DFT results

formula; symmetry; theory; mean separation ⟨d⟩ between arsenic and its 3 closest neighbors [angstrom]
Y2Ga6As7N; Amm2; r2SCAN; 2.569